DFT results

Calculations on rubidium silver gold arsenide (Rb4AgAuAs2) in C2/m with r2SCAN+rVV10 yield an electron band mass of 0.40 m0.

With r2SCAN+rVV10, we obtain for cesium magnesium scandium bromide (CsMgScBr6) in P312 an electron band mass of 20.00 m0.

With r2SCAN+rVV10, we obtain for squaric acid (C4H2O4) an electron band mass of 1.60 m0.

Calculations on C15H10BrFO3S in P-1 with r2SCAN+rVV10 yield an electron band mass of 6.90 m0.